Computed values

ZrSi2C3 (I-4m2)
functional: PET-OMAD-S (machine-learned potential)
formation energy per atom: -0.03 eV/atom

Rb₂CaCd₂O₄ (C2/m)
functional: PBEsol
formation energy per atom: -1.53 eV/atom

WPtAg (P4/nmm)
functional: MACE-MPA-0 (machine-learned potential)
formation energy per atom: -0.11 eV/atom

La₂Ga₂AlAs₅ (I-4m2)
functional: HSE06
formation energy per atom: -0.64 eV/atom

Ru₃Sb₂ (P-3m1)
functional: HSE06
formation energy per atom: -0.01 eV/atom

tantalum hemicarbide (P-31m)
functional: mBEEF
formation energy per atom: -0.56 eV/atom
observed: Ta2C (hexagonal, P-3m1): formation enthalpy = -213.4 kJ/mol (298 K)

InGa4Sb5 (I-4m2)
functional: HSE06
formation energy per atom: -0.23 eV/atom

PtFe₂ (Fm-3m)
functional: LDA
formation energy per atom: 0.56 eV/atom

TaRh (P4/nmm)
functional: r2SCAN
formation energy per atom: -0.44 eV/atom

ZrNbTi₂N₄ (Pmm2)
functional: r2SCAN
formation energy per atom: -1.67 eV/atom

BaYAuTe₃ (P2₁/m)
functional: PET-OMAD-S (machine-learned potential)
formation energy per atom: -1.22 eV/atom

HfPtNiGa (F-43m)
functional: PBEsol
formation energy per atom: -0.71 eV/atom